DFT-HSE06 run on orthorhombic BeRb2Se2SiTe2 [Fdd2] finished: calculated band gap = 2.49 eV
DFT-HSE06 run on triclinic Cs3La4O21PbTa5 [P1] finished: calculated band gap = 4.28 eV
DFT-HSE06 run on orthorhombic IrNi2O8Pt [Cmm2] finished: calculated band gap = 0.00 eV
DFT-HSE06 run on rhombohedral AlLiMgO6Te [R3] finished: calculated band gap = 5.35 eV
DFT-HSE06 run on Zn2Rh3O8 [R-3m] finished: calculated band gap = 1.42 eV
DFT-HSE06 run on trigonal Ba2KO9Ta2V [P-3m1] finished: calculated band gap = 2.19 eV
DFT-r2SCAN run on Ru2NbAl [Fm-3m] finished: calculated band gap = 0.00 eV
DFT-PBEsol run on tetragonal MgPt4Sn [I4/mmm] finished: calculated band gap = 0.00 eV
HSE06+D3 run on InGa3As4 [P-43m] finished: calculated band gap = 1.16 eV; vs measured: In0.25Ga0.75As (alloy, F-43m): band gap = 1.18 eV (film, strained on GaAs, optical measurement)
DFT-HSE06 run on Cd3Te2Br2 [P-4m2] finished: calculated band gap = 1.89 eV
DFT-HSE06 run on tetragonal Ag8B8GdHg14LiSe32 [P-4] finished: calculated band gap = 0.84 eV
DFT-HSE06 run on trigonal PoS5Se6W6 [P31m] finished: calculated band gap = 1.36 eV
r2SCANh run on rhombohedral Ga6In7P14Sb [R3] finished: calculated band gap = 1.45 eV
DFT-HSE06 run on rhombohedral ordered K1.75Na0.25Sn2O3 [R32] finished: calculated band gap = 1.92 eV
DFT-r2SCAN run on trigonal BaBe13 [P-3] finished: calculated band gap = 0.00 eV
DFT-HSE06 run on cubic Ba2O6SnTi [Fm-3m] finished: calculated band gap = 4.58 eV